First-principles data

Compound	System	Functional	Remark	min. Zr-O bond distance [Å]	max. Zr-O bond distance [Å]
hydroxylated (-111) surface of monoclinic ZrO2 with 4.5 bridging OH groups per nm²	surface Zr atom (bonded to 6 O; 1.4 Å below the adsorbate-free surface's top heavy atom) beside intact adsorbed acetic acid, surface concentration Γ = 0.75 nm⁻²	r2SCAN+rVV10	at best metastable, as a reacted form is lower; a bond of the surface opens	1.97	2.21